We ran r²SCAN on the (100) facet of Li₂BeSiS₄ [I4̄, No. 82] and found that its surface energy is 0.58 J/m².

When Ba(BF₄)₂ (barium tetrafluoroborate) [C2/m, No. 12] is calculated with rev-vdW-DF2, the formation energy from the elements is -3.34 eV per atom.